Calculated properties

crystal  symmetry  case  experimental value  theory  remark  result
Hf4C3Si  No. 194  -  -  DFT-PBEsol  doubtful  density of states within about 0.4 eV of the Fermi energy 0.196 states/eV per atom
ZrTaTi6Si8  Pmm2  -  -  DFT-PBE  -  density of states within about 0.4 eV of the Fermi energy 0.604 states/eV per atom
pyrite-type PtBi2  -  -  -  DFT-PBE  -  density of states within about 0.4 eV of the Fermi energy 0.406 states/eV per atom
TiV3O8  No. 10  +1% biaxial strain in the (001) plane  -  DFT-PBEsol  -  density of states within about 0.4 eV of the Fermi energy 0.491 states/eV per atom; spin polarization near the Fermi level 81.20 %; maximum atom-resolved spin moment 1.141 Bohr magnetons; energy relative to the unstrained structure 1.808 meV atom⁻¹; direction-averaged in-plane stress σip (positive for tension) 3.125 GPa
HfZr2NbO8  No. 38  on the lattice of HfZr2GeO8  -  DFT-PBE  doubtful  density of states within about 0.4 eV of the Fermi energy 0.300 states/eV per atom
LiVO2  No. 141  +2.4% uniaxial strain along [110]  -  DFT (LDA)  -  density of states within about 0.4 eV of the Fermi energy 0.579 states/eV per atom; maximum atom-resolved spin moment 1.418 Bohr magnetons
PdNi7Ge4Si4  No. 6  +0.75% biaxial strain in the (001) plane  -  DFT-PBE  -  density of states within about 0.4 eV of the Fermi energy 0.326 states/eV per atom; energy relative to the unstrained structure 0.808 meV atom⁻¹; direction-averaged in-plane stress σip (positive for tension) 1.319 GPa
Cu6SbAsSe8  Amm2  +1.5% biaxial strain in the (001) plane  -  DFT-r2SCAN  -  density of states within about 0.4 eV of the Fermi energy 0.348 states/eV per atom; energy relative to the unstrained structure 2.171 meV atom⁻¹; direction-averaged in-plane stress σip (positive for tension) 1.026 GPa
CuInAl  No. 38  +0.5% uniaxial strain along [100]  -  DFT-PBEsol  -  density of states within about 0.4 eV of the Fermi energy 0.342 states/eV per atom
HfSi5C3Ge3  No. 6  -  -  DFT-r2SCAN  -  density of states within about 0.4 eV of the Fermi energy 0.271 states/eV per atom
ScB7P8  Pmm2  -  -  r2SCAN+D3(BJ)  -  density of states within about 0.4 eV of the Fermi energy 0.165 states/eV per atom
ZrTiVN3  No. 164  P-3m1 order with 0% unlike pairs  -  rev-vdW-DF2  -  density of states within about 0.4 eV of the Fermi energy 0.543 states/eV per atom
NbMn2  No. 194  -  -  DFT-PBE  -  density of states within about 0.4 eV of the Fermi energy 1.435 states/eV per atom
B2 MnAu  No. 221  -  MnAu (distorted CsCl type, P4/mmm): ordered moment = 3.5 μB (for Mn)  SCAN  -  density of states within about 0.4 eV of the Fermi energy 0.416 states/eV per atom; maximum atom-resolved spin moment 4.182 Bohr magnetons
Mo2V2S7Se  No. 6  -1% uniaxial strain along [001]  -  DFT (LDA)  -  density of states within about 0.4 eV of the Fermi energy 0.412 states/eV per atom; maximum atom-resolved spin moment 0.000 Bohr magnetons; spin polarization near the Fermi level -15.66 %
HfWNb2O8  No. 35  -  -  DFT-PBEsol  -  density of states within about 0.4 eV of the Fermi energy 0.424 states/eV per atom